Simulation summary

r2SCAN ΔSCF on HSE06 geometries predicts that an O atom (bonded to 3 Al at 1.76 to 1.86 Å; 2.5 Å from the defect's centre; 2.9 Å into the amorphous Al2O3 from the interface at the N face (000-1) of Al0.25Ga0.75N) at an O vacancy (charge +2; 1.1 Å into the amorphous Al2O3 from the interface at the N face (000-1) of Al0.25Ga0.75N) in a stack of Al2O3 layer on the (0001) surface of Al0.25Ga0.75N (remark: atoms' shifts narrowly missed their lab check; one small model of the interface; the glass has partly ordered; includes a wider rearrangement of the stack) has a XPS binding-energy shift of O 1s from the same atom's defect-free value of 0.90 eV.
HSE06 ΔSCF gives an O atom (bonded to 1 Ga at 1.92 Å, 1 Zn at 1.97 Å and 1 In at 2.07 Å; 6.4 Å into the amorphous InGaZnO4 from the interface) in a stack of amorphous HfO2 film on amorphous InGaZnO4 (remark: atoms' shifts narrowly missed their lab check; one small model of the interface) an O 1s XPS peak shift towards higher binding energy from the average position inside the amorphous InGaZnO4 of -0.46 eV.
LAK ΔSCF on r2SCAN geometries predicts that an O atom (neighbours Zn at 2.08 Å (which has 4 O), In at 2.14 Å (5 O), In at 2.15 Å (5 O), In at 2.28 Å (6 O); 2.69 Å from the defect) at an O vacancy (charge 0; the missing O was bonded to 2 In and 2 Zn; nearest metals In at 1.4 Å, Zn at 1.8 Å, Zn at 2.6 Å, In at 2.6 Å and Zn at 3.1 Å) in amorphous In-Ga-Zn oxide (In:Ga:Zn = 5:1:3) (remark: not checked against measurements; a learned potential made the glass) has an O 1s core-level shift (CLS) from the mean O binding energy in the pristine film of -0.28 eV.
PBEsol ΔSCF on HSE06 geometries gives an O atom (bonded to 2 Si at 1.60 to 1.61 Å with an angle of 151°; 5.5 Å from the defect's centre; 3.6 Å into the amorphous SiO2 from the interface) at interstitial O (charge 0; 6.2 Å into the amorphous SiO2 from the interface) in a stack of orthorhombic HfO2(100) on amorphous SiO2 (remark: atoms' shifts narrowly missed their lab check; one small model of the interface; includes this model's interface dipole) a core-level O 1s binding-energy shift (relative to the mean line inside the orthorhombic HfO2 without the defect) of 1.89 eV, an initial-state part of the O 1s shift (relative to the mean line inside the orthorhombic HfO2 without the defect) of 0.18 eV and a final-state term of ΔEB(O 1s) relative to the mean EB inside defect-free orthorhombic HfO2 of 1.71 eV.